Within DFT-LDA, a (001)-oriented alpha-cristobalite SiO2 surface in P41212 (5.3 Å film) (remark: doubtful: it includes the strain energy of another functional's geometry) is found to have a surface energy per unit area of 2.27 J/m². When SiO2 (amorphous) is measured, the mean surface energy is 0.27 J/m² (surface enthalpy).

a (11-20)-oriented CdHgSSe surface in P3m1 (8.4 Å film) was studied in PET-MAD-S 1.6 (machine-learned potential), where its surface energy per unit area equals 0.26 J/m².